HSE run on Ba3ZnO4 (R-3c) finished: theoretical minimum direct band gap = 3.50 eV
HSE run on Ag2HfCl6 (P-31c) finished: theoretical minimum direct band gap = 3.92 eV
HSE run on AgF (F-43m) finished: theoretical minimum direct band gap = 1.89 eV [observed: AgF (Fm-3m): smallest direct gap = 4.63 eV (single crystal, direct transition at zone centre)]
r²SCANh run on LuNbO4 (P2/c) finished: theoretical minimum direct band gap = 5.03 eV, mass per unit volume = 7.84 g cm⁻³, energy above the lowest-energy combination of other phases = -102 meV atom⁻¹
HSE run on trigonal CaZn₂P₂ (P3̄m1, #164) finished: theoretical minimum direct band gap = 1.93 eV
HSE run on orthorhombic LiHfTiO₄ (Imma, #74) finished: theoretical minimum direct band gap = 2.45 eV
HSE run on Rb2TiSb2S6 (P-1) finished: theoretical minimum direct band gap = 1.48 eV
r²SCAN run on rhombohedral Sc₆NpO₁₂ (R3̄, #148) finished: theoretical minimum direct band gap = 2.22 eV
GGA-PBE run on poitevinite (CuSO₄·H₂O) finished: theoretical minimum direct band gap = 0.82 eV
HSE run on BaPdS6 (P42/m) finished: theoretical minimum direct band gap = 1.89 eV
r²SCAN0 run on orthorhombic TlY₂F₇ (Cmmm, #65) finished: theoretical minimum direct band gap = 7.90 eV, theoretical band gap with SOC = 7.31 eV, mass per unit volume = 5.01 g cm⁻³, energy above the lowest-energy combination of other phases = 34 meV atom⁻¹
HSE run on Ni(OH)2 (Pmn21) finished: theoretical minimum direct band gap = 4.78 eV, mass per unit volume = 4.11 g cm⁻³ [observed: Ni(OH)2 (P-3m1): optical gap = 3.7 eV (approximate, p-type, discharged electrode material, optical absorption); Ni(OH)2 (β, P-3m1): density = 3.948 g/cm³]
HSEsol run on monoclinic Cu₂SiSe₃ (Cc, #9) finished: theoretical minimum direct band gap = 1.54 eV, mass per unit volume = 5.34 g cm⁻³, energy above the lowest-energy combination of other phases = -22 meV atom⁻¹ [observed: density = 5.15 g/cm³ (β, monoclinic)]
HSE run on CsPbF3 (R3c) finished: theoretical minimum direct band gap = 4.84 eV
HSE run on beta-sodium metagallate finished: theoretical minimum direct band gap = 4.65 eV, mass per unit volume = 3.91 g cm⁻³, energy above the lowest-energy combination of other phases = -136 meV atom⁻¹ [observed: density = 3.91 g/cm³ (β-NaFeO2 type)]
HSE run on Tl2HgSnTe4 (I-42m) finished: theoretical minimum direct band gap = 1.05 eV, mass per unit volume = 7.58 g cm⁻³